B2 cobalt monoaluminide (Pm-3m), +3% shear strain between [001] and [110] by MS-B86bl → density of states within about 0.2 eV of the Fermi level 0.414 states/eV per atom, mean Fermi velocity 2.895 10⁵ m/s, energy relative to the unstrained cell 5.111 meV/atom, shear stress 4.759 GPa
Ti3Au (P4/mmm), +2% biaxial strain in the (001) plane by BEEF-vdW → density of states within about 0.2 eV of the Fermi level 0.986 states/eV per atom, mean Fermi velocity 2.318 10⁵ m/s, energy relative to the unstrained cell 1.198 meV/atom, mean in-plane stress, positive in tension 0.839 GPa